Calculated properties

- monoclinic Ga2 La2 Zn1 in C2/m: DFT (PBEsol) density of states within about 0.2 eV of the Fermi level 0.689 states/eV per atom, shear modulus (Hill average) 28.84 GPa, Young's modulus (Hill average) 74.47 GPa, Poisson's ratio (Hill average) 0.291, longitudinal speed of sound in a polycrystal 3.788 km/s, transverse speed of sound in a polycrystal 2.056 km/s
- tetragonal Pd4 Ti1 in I4/m: DFT (r2SCAN) density of states within about 0.2 eV of the Fermi level 0.940 states/eV per atom
- hexagonal Pd1 S2 V1 (11-20) in P-6m2, 9.2 Å thick film: DFT (r2SCAN) density of states within about 0.2 eV of the Fermi level 0.569 states/eV per atom
- SrMg3La2 in P4/mmm, (101) surface, 15.1 Å film: MS1 density of states within about 0.2 eV of the Fermi level 1.024 states/eV per atom
- tetragonal Co1 Fe1 Si2 Sr1 (100) in I-4m2, 7.9 Å thick film: DFT (r2SCAN) density of states within about 0.2 eV of the Fermi level 0.437 states/eV per atom, spin polarisation near the Fermi level 6.72 %, largest spin moment on one atom 2.294 μB
- orthorhombic Ga6 Pd1 Ru5 (001) in Immm, 6.4 Å thick film: DFT (r2SCAN) (remark: doubtful) density of states within about 0.2 eV of the Fermi level 0.946 states/eV per atom
- tetragonal Au4 Rh1 Y5 (101) in P4/mmm, 10.3 Å thick film: DFT (r2SCAN) (remark: doubtful) density of states within about 0.2 eV of the Fermi level 0.706 states/eV per atom
- Al1 Pd2, (001)-oriented film, roughly 15 angstroms thick: DFT (PBEsol) (remark: doubtful) density of states within about 0.2 eV of the Fermi level 0.358 states/eV per atom
- tetragonal Ag2 Al1 in P4/nmm: AM05 (remark: doubtful) density of states within about 0.2 eV of the Fermi level 0.299 states/eV per atom
- rhombohedral C1 Ga1 Zr2 (11-20) in R3m, 6.6 Å thick film: r²SCAN+SOC density of states within about 0.2 eV of the Fermi level 0.774 states/eV per atom
- MgYPd4Sn2 in R-3m, (11-20) surface, 11.5 Å film: SG4 density of states within about 0.2 eV of the Fermi level 0.468 states/eV per atom
- TiMnSb in P4/nmm: DFT (r2SCAN) density of states within about 0.2 eV of the Fermi level 0.455 states/eV per atom
- Ir2 Si1 Zr1, (001)-oriented film, ~10 Å thick, indexed on the ordered crystal's axes, outermost Ir replaced by Ru: hybrid DFT (HSE06) density of states within about 0.2 eV of the Fermi level 0.440 states/eV per atom
- hexagonal Bi2 Mg1 Zr6 in P-62m: MGGAC density of states within about 0.2 eV of the Fermi level 0.568 states/eV per atom
- tetragonal As1 F2 O1 Sb1 Sr2 Ti2 in I4mm: hybrid DFT (HSE06) density of states within about 0.2 eV of the Fermi level 0.265 states/eV per atom
- tetragonal Al1 Co5 Ga4 (110) in P4/mmm, 6.0 Å thick film: HSEsol density of states within about 0.2 eV of the Fermi level 0.411 states/eV per atom
- Rh5 Zn1, (101)-oriented film, approximately 10 Å thick, {331} in cubic notation, with cobalt replacing the outermost rhodium: DFT (r2SCAN) density of states within about 0.2 eV of the Fermi level 1.066 states/eV per atom, spin polarisation near the Fermi level -5.12 %, largest spin moment on one atom 2.257 μB
- hexagonal C2 Sc4 Se1 Sn1 in P-6m2: r²SCAN+D3(BJ)+SOC density of states within about 0.2 eV of the Fermi level 0.206 states/eV per atom
- YCo2Ga2 in I4/mmm: DFT (r2SCAN) density of states within about 0.2 eV of the Fermi level 0.496 states/eV per atom, shear modulus (Hill average) 56.23 GPa, Young's modulus (Hill average) 146.4 GPa, elastic constant C11 194.7 GPa, elastic constant C12 88.62 GPa, elastic constant C13 89.50 GPa
- orthorhombic La3 Ni1 (100) in Pnma, 10.5 Å thick film: AM05 density of states within about 0.2 eV of the Fermi level 1.348 states/eV per atom
- CoAl5 in P-3m1, (10-10) surface, 7.3 Å film: hybrid DFT (HSE06) density of states within about 0.2 eV of the Fermi level 0.317 states/eV per atom, largest spin moment on one atom 1.777 μB
- monoclinic Ir1 Se4 Sn1 in C2/m: DFT-LDA density of states within about 0.2 eV of the Fermi level 0.646 states/eV per atom
- YNi2Zn4 in I4/mmm, (100) surface, 9.5 Å film: HISS density of states within about 0.2 eV of the Fermi level 0.346 states/eV per atom
- Ag8 Cu1, (001)-oriented film, approximately 11 Å thick, {311} in cubic notation, with mercury replacing the outermost silver: AM05 density of states within about 0.2 eV of the Fermi level 0.268 states/eV per atom